Simulation summary

| Crystal | Symmetry | Case | Functional | Remark | Result |
|---|---|---|---|---|---|
| ZrPt4Pd(010) slab | Cmcm | 11.9 Å film | PBEsol | - | electronic DOS in a window of about ±0.2 eV centered on the Fermi energy 0.759 states/eV per atom |
| Co2ZrSi2 | I4/mmm | In_Co center, 1 in 10 | HISS | - | electronic DOS in a window of about ±0.4 eV centered on the Fermi energy 0.307 states/eV per atom |
| TiTaMnIr | F-43m | (110) surface, 8.7 Å film | r²SCAN | doubtful | electronic DOS in a window of about ±0.2 eV centered on the Fermi energy 0.622 states/eV per atom; spin polarization near the Fermi level -30.12 %; maximum site-projected spin moment 2.402 Bohr magnetons |
| FeCo2Ga4 | I4/mmm | - | r²SCAN | doubtful | average volume per atom 13.2 A^3/atom |